DFT results

When S substituting for O (1-fold site) in a sheet of ZrW2O8 (1 in 24) is calculated with DFT-PBEsol (remark: doubtful), the electron affinity is 5.36 eV.
When the AuBaMg(100) surface in P4/nmm, no. 129 (13.4-Å-thick slab) is calculated with DFT-HSE06, the calculated band-gap energy is 0.00 eV.
We ran LAK on lead-site tin (next to 2 S and 4 Se) in Pb$_{7}$S$_{2}$Se$_{2}$Te$_{3}$ in P$\bar{1}$, no. 2 (1 of 14 replaced) and found that its calculated widest DOS gap near the Fermi level E$_{F}$ is 1.066 eV and its calculated energy of the lowest unoccupied state relative to the highest occupied state is 1.066 eV.
When Sn substituting for P (site 3 of 3) in In7NP6 in Cm (1 in 12) is calculated with DFT-r2SCAN, the lattice parameter a is 7.127 Å, the unit-cell parameter b is 29.03 Å, the c lattice constant is 4.057 Å, the average bond length at the dopant site (4 nearest neighbors) is 2.774 Å and the ΔV/V (per-atom volumes) is 2.366 %.
We ran DFT-PBEsol on Mg3CrN4 in C2/m and found that its V/N is 11.5 A^3/atom.
When magnesium-site cadmium in Cu$_{3}$Mg$_{2}$P in P6$_{3}$/mmc, no. 194 (1 of 12 replaced) is calculated with DFT-r2SCAN, the lattice parameter a is 4.992 Å, the c lattice constant is 7.730 Å, the average bond length at the dopant site (16 nearest neighbors) is 2.927 Å and the ΔV/V (per-atom volumes) is 0.536 %.
When CdI$_{3}$Li in C2/m, no. 12 is calculated with rev-vdW-DF2, the V/N is 36.7 A^3/atom.
We ran r²SCAN+rVV10 on platinum-site iridium in Al$_{2}$CuPt$_{2}$ in P4/mbm, no. 127 (1 of 12 replaced) and found that its ΔE$_{sub}$ is 0.33 eV.
We ran r²SCAN-L on Co$_{5}$Cu$_{4}$Ni in P3m1, no. 156 (remark: doubtful: it includes the strain energy of another functional's geometry) and found that its formation energy is 0.08 eV per atom.
We ran DFT-r2SCAN on a neutral tin vacancy in ScSn$_{2}$Zr$_{3}$ in P$\bar{4}$m2, no. 115 (24-atom simulation cell) and found that its DOS near E$_{F}$ (about ±0.4 eV) is 0.892 states/eV per atom.
When the ordered CdSe$_{0.5}$Te$_{0.5}$(110) surface in Pmc2$_{1}$, no. 26 (11.5-Å-thick slab) is calculated with MACE-MPA-0 (machine-learned potential), the surface energy per unit area is 0.17 J m⁻².
When beryllium-site platinum in BeO in P4$_{2}$/mnm, no. 136 (x_Pt = 3.12%) is calculated with DFT-PBEsol, the net spin magnetisation per cell is 2 μ_B and the maximum local spin moment is 0.994 μ_B.
When CaRhGeSi2 in I4mm is calculated with PET-OMAD-S (machine-learned potential), the C44 is 36.24 GPa, the Poisson's ratio ν$_{H}$ in the Hill approximation is 0.364, the polycrystalline longitudinal sound velocity is 5.143 km/s, the speed of sound (shear waves, polycrystal) is 2.378 km/s and the Θ$_{D}$ (elastic) is 307.3 K.
When the F$_{6}$ReSr(110) surface in Fm$\bar{3}$m, no. 225 (9.2-Å-thick slab) is calculated with DFT-PBEsol, the surface energy per unit area is 0.53 J m⁻².
When a neutral hafnium vacancy in HfS$_{6}$VZr in R3, no. 146 (36-atom simulation cell) is calculated with r²SCAN+D3(BJ)-ATM, the net spin magnetisation per cell is 0.000 μ_B and the maximum local spin moment is 0.000 μ_B.
We ran DFT-r2SCAN on nickel-site tellurium (site 2 of 2) in La$_{4}$Ni$_{3}$O$_{8}$ in I4/mmm, no. 139 (1 of 6 replaced) and found that its lattice parameter a is 4.020 Å, its c lattice constant is 26.28 Å, its average bond length at the dopant site (4 nearest neighbors) is 2.116 Å and its ΔV/V (per-atom volumes) is 4.458 %.
We ran PBEsol+DMFT on a neutral hafnium vacancy in AlCo$_{2}$Hf in Fm$\bar{3}$m, no. 225 (32-atom simulation cell) and found that its maximum dynamically screened moment of a d shell in the paramagnetic state is 0.314 μ_B and its maximum equal-time d-shell moment is 1.445 μ_B.
We ran PET-OMat-S (machine-learned potential) on a neutral Sc-on-Au antisite in ScNi2Au in P4/mmm (32-atom cell, from the pure elements) and found that its defect formation energy is 0.89 eV.
We ran rev-vdW-DF2 on AlCeCu in P$\bar{6}$2m, no. 189 (remark: doubtful: it includes the strain energy of another functional's geometry) and found that its formation energy is -0.31 eV per atom.
We ran r²SCAN+D3(BJ)-ATM on the (100) surface of Ca2ScCu9 in C2/m (12.2 Å film) and found that its DOS near E$_{F}$ (about ±0.2 eV) is 0.463 states/eV per atom.
When ruthenium-site platinum in RuTa$_{2}$ in P$\bar{3}$m1, no. 164 (1 of 12 replaced) is calculated with BEEF-vdW, the DOS near E$_{F}$ (about ±0.4 eV) is 0.642 states/eV per atom.
We ran DFT-PBEsol on Ru$_{5}$Si$_{4}$Ta in P4/mmm, no. 123 and found that its bulk modulus is 277 GPa.
We ran TM on the Ag$_{2}$Au$_{3}$In(001) surface in P2/m, no. 10 (6.4-Å-thick slab) (remark: doubtful: the k-mesh, or the interpolation on it, may be too coarse) and found that its WF is 4.49 eV.
When the (100) surface of RuFeSi in Cmcm (3.8 Å film) is calculated with PBEsol+DMFT, the calculated band-gap energy is 0.00 eV.
We ran DFT-PBEsol on H$_{6}$LiMnTl$_{2}$ in P$\bar{3}$m1, no. 164 and found that its bulk modulus is 21 GPa.
When the FeGeMn(010) surface in Pmmn, no. 59 (5.7-Å-thick slab) is calculated with HSE12s, the DOS near E$_{F}$ (about ±0.2 eV) is 0.230 states/eV per atom, the spin polarization near E$_{F}$ is 34.49 % and the maximum local spin moment is 4.419 μ_B.
We ran HISS on the Fe$_{4}$Mn$_{3}$(110) surface in C2/m, no. 12 (7.6-Å-thick slab) (remark: doubtful: it includes the strain energy of another functional's geometry) and found that its surface energy per unit area is 2.21 J m⁻².
We ran DFT-r2SCAN on a neutral Sn vacancy (next to 1 Au and 1 Sn) in Sr3AuSn3 in P-1 (28-atom cell) and found that its DOS near E$_{F}$ (about ±0.4 eV) is 0.305 states/eV per atom.
When a neutral S vacancy (site 5 of 6) in Cd2Zn5S6Te in R3m (42-atom cell, from the pure elements) is calculated with DFT-HSE06 (remark: doubtful: it includes the strain energy of another functional's geometry), the defect formation energy is 3.46 eV.
We ran AM05 on AlGaInTe$_{3}$ in C2/m, no. 12 and found that its DOS near E$_{F}$ (about ±0.4 eV) is 0.383 states/eV per atom.
We ran DFT-HSE06 on palladium-site cobalt in orthorhombic PdSi (1 of 16 replaced) and found that its ΔE$_{sub}$ is 0.81 eV.
When OSe$_{3}$Zn$_{2}$ in Pn$\bar{3}$m, no. 224 is calculated with MACE-MPA-0 (machine-learned potential), the formation energy is 0.06 eV per atom.